Eu2Co12P7 [No. 174]
functional: r2SCAN
ΔEf: -0.63 eV/atom

BaIn7 [No. 123]
functional: r2SCAN
ΔEf: -0.33 eV/atom